First-principles data

trigonal HfZr₂N₃ in P3̄m1, #164 by WC (remark: doubtful: it includes the strain energy of another functional's geometry) => ΔE_f -2.17 eV/atom